DFT results

Within LAK ΔSCF on r²SCAN geometries, a Zn atom (neighbours O at 1.92, 1.99, 2.02 and 2.09 Å; nearest metal Ga at 2.84 Å) in a-InGaZnO4 at a low density of 5.53 g/cm³ (undefected host, quenched structure no. 3) (remark: not checked against measurements; a learned potential made the glass) is found to have a Zn 2p core-level shift (CLS) from the mean Zn binding energy in the pristine film of 0.07 eV.